First-principles data

DFT (r2SCAN) gives Si<sub>3</sub>Ge in the P-4m2 structure with 1.04% substitution of Si by Al (3.8×10²⁰ cm⁻³) (ordered alloy, periodic array of neutral dopants, site beside 2 Si and 2 Ge, at the undoped r2SCAN lattice, site symmetry mm2, no spin-orbit coupling) (remark: not checked against measurements; another form is close in energy, and other methods may prefer it) a dopant scattering potential for holes (rms matrix element times cell volume, between states 0.49 Å⁻¹ apart and 0.25 eV from the band edge) of 53 eV Å³.

DFT (r2SCAN) gives germanium (space group Fd-3m) substitutionally doped with aluminum to 3.4×10²⁰ atoms/cm³ (0.781 atomic percent) (periodic array of neutral dopants, at the undoped r2SCAN lattice, no spin-orbit coupling, conduction band edge taken at L) (remark: not checked against measurements) a dopant scattering potential for holes (rms matrix element times cell volume, between states 0.48 Å⁻¹ apart and 0.28 eV from the band edge) of 43 eV Å³.

HSE06 on r²SCAN geometries gives a 3C-SiC crystal (F-43m) with 1.5×10²¹ aluminum atoms per cubic centimeter incorporated on 3.12% of its silicon sites (periodic array of neutral dopants, at the undoped r2SCAN lattice, no spin-orbit coupling) (remark: not checked against measurements) a dopant scattering potential for holes (rms matrix element times cell volume, between states 0.72 Å⁻¹ apart and 0.16 eV from the band edge) of 33 eV Å³.

HSE06 on r²SCAN geometries gives bulk InAs (F-43m) in which 3.12% of the indium sites are occupied by zinc (impurity density 5.6×10²⁰ cm⁻³) (periodic array of neutral dopants, at the undoped r2SCAN+rVV10 lattice, no spin-orbit coupling) (remark: not checked against measurements) a dopant scattering potential for holes (rms matrix element times cell volume, between states 0.52 Å⁻¹ apart and 0.24 eV from the band edge) of 27 eV Å³.

LAK on r²SCAN geometries gives InAs (F-43m) with Cd on 6.25% of the In sites (1.1×10²¹ cm⁻³) (periodic array of neutral dopants, at the undoped r2SCAN+rVV10 lattice, no spin-orbit coupling) (remark: not checked against measurements) a dopant scattering potential for holes (rms matrix element times cell volume, between states 0.73 Å⁻¹ apart and 0.26 eV from the band edge) of 72 eV Å³.

LAK on r²SCAN geometries gives bulk SiGe (F-43m) in which 3.12% of the silicon sites are occupied by indium (impurity density 7.3×10²⁰ cm⁻³) (ordered alloy, periodic array of neutral dopants, at the undoped r2SCAN lattice, no spin-orbit coupling) (remark: not checked against measurements) a dopant scattering potential for holes (rms matrix element times cell volume, between states 0.57 Å⁻¹ apart and 0.34 eV from the band edge) of 130 eV Å³.

HSE06 on r²SCAN geometries gives GaAs (F-43m) with Zn on 3.7% of the Ga sites (8.1×10²⁰ cm⁻³) (periodic array of neutral dopants, at the undoped r2SCAN lattice, no spin-orbit coupling) (remark: not checked against measurements) a dopant scattering potential for holes (rms matrix element times cell volume, between states 0.64 Å⁻¹ apart and 0.34 eV from the band edge) of 33 eV Å³.

TASK on r²SCAN+rVV10 geometries predicts that hexagonal 2H-WS<sub>2</sub> (P63/mmc) with S sites 2.08% occupied by As (7.7×10²⁰ dopants/cm³) (bulk layered crystal, periodic array of neutral dopants, at the undoped r2SCAN+rVV10 lattice, no spin-orbit coupling) (remark: not checked against measurements) has a dopant scattering potential for holes (rms matrix element times cell volume, between states 0.66 Å⁻¹ apart and 0.67 eV from the band edge) of 44 eV Å³.

LAK on r²SCAN geometries predicts that GaN (P63mc) with Zn on 6.25% of the Ga sites (2.7×10²¹ cm⁻³) (periodic array of neutral dopants, at the undoped r2SCAN lattice, no spin-orbit coupling) (remark: not checked against measurements) has a dopant scattering potential for holes (rms matrix element times cell volume, between states 0.61 Å⁻¹ apart and 0.17 eV from the band edge) of 39 eV Å³.

TASK on r²SCAN geometries predicts that a 3C-SiC crystal (F-43m) with 1.8×10²¹ indium atoms per cubic centimeter incorporated on 3.7% of its carbon sites (periodic array of neutral dopants, at the undoped r2SCAN lattice, no spin-orbit coupling) (remark: not checked against measurements) has a dopant scattering potential for holes (rms matrix element times cell volume, between states 0.83 Å⁻¹ apart and 0.26 eV from the band edge) of 27 eV Å³.

DFT (r2SCAN) gives GaAs (F-43m) with Si on 3.12% of the As sites (6.9×10²⁰ cm⁻³) (periodic array of neutral dopants, at the undoped r2SCAN lattice, no spin-orbit coupling) (remark: not checked against measurements) a dopant scattering potential for holes (rms matrix element times cell volume, between states 0.55 Å⁻¹ apart and 0.27 eV from the band edge) of 59 eV Å³.

DFT (r2SCAN) predicts that GaAs (F-43m) with Zn on 1.56% of the Ga sites (3.4×10²⁰ cm⁻³) (periodic array of neutral dopants, at the undoped r2SCAN lattice, no spin-orbit coupling) (remark: not checked against measurements) has a dopant scattering potential for holes (rms matrix element times cell volume, between states 0.48 Å⁻¹ apart and 0.20 eV from the band edge) of 44 eV Å³.

DFT (r2SCAN) gives Fd-3m diamond doped to a level of 2.8×10²¹/cm³ by replacing 1.56% of its C with B (periodic array of neutral dopants, at the undoped r2SCAN lattice, no spin-orbit coupling) (remark: not checked against measurements) a dopant scattering potential for holes (rms matrix element times cell volume, between states 0.88 Å⁻¹ apart and 0.72 eV from the band edge) of 3 eV Å³.

DFT (r2SCAN) gives Ge (Fd-3m) with B on 0.781% of the Ge sites (3.4×10²⁰ cm⁻³) (periodic array of neutral dopants, at the undoped r2SCAN lattice, no spin-orbit coupling, conduction band edge taken at L) (remark: not checked against measurements) a dopant scattering potential for holes (rms matrix element times cell volume, between states 0.48 Å⁻¹ apart and 0.28 eV from the band edge) of 16 eV Å³.